Simulation summary

According to HSE06, ordered Mg0.75Zn0.25O (space group P4/mmm, tetragonal) has a computed band gap of 4.3 eV. According to PBEsol, TiNbAl6 (space group P4/mmm) has an elastic constant C33 of 256.7 GPa, an elastic constant C44 of 106.4 GPa, a Poisson's ratio (Hill average) of 0.172, a longitudinal speed of sound in a polycrystal of 8.029 km/s, a transverse speed of sound in a polycrystal of 5.056 km/s and an elastic Debye temperature of 662.8 K.